Simulation summary

compound  symmetry  system  functional  remark  result
YLuNi₂Sb₂  P4̄m2  superlattice period 1 + 1  PBEsol  doubtful: the gap is so narrow that the bands may be inverted  effective mass of electrons 0.72 mₑ
Sn₂Si₇C  R3m  +1.5% equibiaxial strain in (0001)  OFR2  -  DOS within ~0.2 eV of EF 0.070 states/eV per atom
CsTlSe  C2/m  -  r2SCAN  -  static dielectric constant ε0 9.8
Ba₂MgIn₃  Cm  2 GPa  PBEsol  -  average volume per atom 29.9 Å^3/atom